Simulation summary

wurtzite AlN co-doped with In (8.33% of cation sites) and Gd (8.33% of cation sites), 0 GPa, Al40In4Gd4N48 quasirandom supercell, single configuration, one polar domain by r²SCAN (remark: the same calculation in r2SCAN+rVV10 missed its lab check) → d33 6.1 pm/V, d31 -2.6 pm/V, d15 -3.7 pm/V, substrate-clamped piezoelectric response d33,f along c 4.36 pm/V